Task: estimate the DFT (r2SCAN) result for Cs5Au5HgBi4 [P2/c].
Answer: theoretical VBM–CBM gap 1.48 eV

Task: estimate the hybrid DFT (HSE06) result for Hg3(BH4)2Te2 [P1].
Answer: theoretical VBM–CBM gap 3.17 eV

Task: estimate the DFT (r2SCAN) result for xifengite (Fe5Si3).
Answer: theoretical VBM–CBM gap 0.00 eV
As measured, it has a band gap of 0 eV (metallic, no gap).

Task: estimate the r²SCAN+rVV10 result for NiScGa2S5 [R3m].
Answer: theoretical VBM–CBM gap 0.00 eV